1. amorphous phase of InGaZnO<sub>4</sub> (3 K/ps quench), O atom (bonded to 1 Ga and 2 Zn; 3.41 Å from the defect) at interstitial H (charge -1; as H on metal; nearest metals Ga at 1.6 Å, Zn at 2.0 Å, Zn at 2.4 Å, Ga at 3.1 Å and Zn at 3.1 Å): LAK on r²SCAN geometries (remark: such values missed their lab check; a learned potential made the glass; usually not the lowest form at this charge) ¹⁷O quadrupolar coupling constant C_Q -3.74 MHz